When Sn-119 Mossbauer data on Ca3Cu4Sn4 in C2/m is calculated with r²SCAN, the average Mössbauer isomer shift (IS) referenced to CaSnO3 or SnO2 is 1.85 mm/s.
When Sn-119 Mossbauer data on Sn in P6_3/mmc is calculated with r²SCAN, the average Mössbauer isomer shift (IS) referenced to CaSnO3 or SnO2 is 2.95 mm/s.
When Sn-119 Mossbauer data on ErSn2Zn in P4/nmm is calculated with r²SCAN, the average Mössbauer isomer shift (IS) referenced to CaSnO3 or SnO2 is 2.12 mm/s.
When Sn-119 Mossbauer data on CoFe2Sn3 in Cmmm is calculated with r²SCAN, the average Mössbauer isomer shift (IS) referenced to CaSnO3 or SnO2 is 1.90 mm/s.
When Sn-119 Mossbauer data on AuIr3Sn4Sr2 in P-4m2 is calculated with r²SCAN, the average Mössbauer isomer shift (IS) referenced to CaSnO3 or SnO2 is 1.65 mm/s.
When the 119Sn Mössbauer spectrum of Sr3ZnSn3 in C2/m is calculated with r²SCAN, the average Mössbauer isomer shift (IS) referenced to CaSnO3 or SnO2 is 1.96 mm/s.
We ran r²SCAN on Sn-119 Mossbauer data on GeIrSn3 in C2/m and found that its average Mössbauer isomer shift (IS) referenced to CaSnO3 or SnO2 is 2.29 mm/s.
When Sn-119 Mossbauer data on C2HfNb3Sn2 in P3m1 is calculated with r²SCAN, the average Mössbauer isomer shift (IS) referenced to CaSnO3 or SnO2 is 1.97 mm/s.
We ran r²SCAN on Sn-119 Mossbauer data on Ca6Cu2Sn in Immm and found that its average Mössbauer isomer shift (IS) referenced to CaSnO3 or SnO2 is 1.89 mm/s.
When the 119Sn Mössbauer spectrum of Pd5Sn7 in C2 is calculated with r²SCAN, the average Mössbauer isomer shift (IS) referenced to CaSnO3 or SnO2 is 2.13 mm/s.
We ran r²SCAN on Sn-119 Mossbauer data on F5OSn2 in C2/m and found that its average Mössbauer isomer shift (IS) referenced to CaSnO3 or SnO2 is 1.09 mm/s.
We ran r²SCAN on Sn-119 Mossbauer data on HfPd12Sn3 in P4/mmm and found that its average Mössbauer isomer shift (IS) referenced to CaSnO3 or SnO2 is 1.71 mm/s.
When the 119Sn Mössbauer spectrum of Ba3In2Sn7 in R-3m is calculated with r²SCAN, the average Mössbauer isomer shift (IS) referenced to CaSnO3 or SnO2 is 2.51 mm/s.
We ran r²SCAN+rVV10 on Sn-119 Mossbauer data on BaBi2Sn4 in C2/m and found that its average Mössbauer isomer shift (IS) referenced to CaSnO3 or SnO2 is 2.77 mm/s.
We ran r²SCAN on Sn-119 Mossbauer data on Ga7Sn6 in R-3m and found that its average Mössbauer isomer shift (IS) referenced to CaSnO3 or SnO2 is 2.84 mm/s.
We ran r²SCAN on Sn-119 Mossbauer data on CuSn3Y3 in C2/m and found that its average Mössbauer isomer shift (IS) referenced to CaSnO3 or SnO2 is 1.81 mm/s.